Formula & Symmetry & Case & Functional & Remark & Result \\
\hline
C & Fd-3m & O on C's site next to a vacancy of C, net spin 1 μB at charge +1 and 2 μB at charge 0 & DD-r2SCAN & may be a broken-symmetry spin state & (+1/0) defect level above the top of the valence band 1.91 eV; donor ionization energy (+1/0) 3.68 eV \\
zircon-type hafnium(IV) silicate & - & Zn atom occupying a Hf lattice site, net spin 1 μB at charge +1 and 0 μB at charge 0 & r²SCAN & the same atoms are lower as another defect; the spin is unsure; one charge would lose its carrier to a band; this method missed its lab check & (+1/0) defect level above the top of the valence band -0.10 eV; donor ionization energy (+1/0) 6.10 eV \\
hexagonal lanthanum sesquioxide & P-3m1 & Co atom occupying a La lattice site, net spin 3 μB at charge -1 and 2 μB at charge -2, in a metastable form at charge -2 & HSE & it has rearranged away from the named sites & (−1/−2) defect level above the top of the valence band 4.19 eV; (−1/−2) defect level below the bottom of the conduction band 1.05 eV \\
rhombohedral yttrium oxide fluoride & - & Cr interstitial & r2SCAN with HSE06 band edges & a lower state may be missing; less sure for a partly filled d or f shell; an unsure finite-size correction; the carriers may be the host's own; a charge may not be stable; the host's gap may be too narrow & (+4/+3) defect level above the top of the valence band 0.56 eV; (+4/+3) defect level below the bottom of the conduction band 6.08 eV \\